Calculated properties

LDA gives tetragonal RbGaCuAs$_{2}$ (space group #115) (pressure: 4 GPa) a calculated E$_{gap}$ of 0.00 eV. HSE06@PBE gives a nanosheet of Sn$_{4}$S$_{5}$Se$_{3}$ (biaxial in-plane strain ε = +2.4%) a calculated E$_{gap}$ of 1.78 eV.